Nb2Au3Cu3Se8 (R3m, rhombohedral), temperature: 600, bands: hse06, carriers: holes, doping: 19 / r2SCAN's bands fitted to HSE06's (with spin-orbit coupling) / E_CBM − E_VBM of the bands used (HSE06+SOC): 1.85 eV
ErHPo (P-6m2, hexagonal) / r²SCAN / K_0: 70 GPa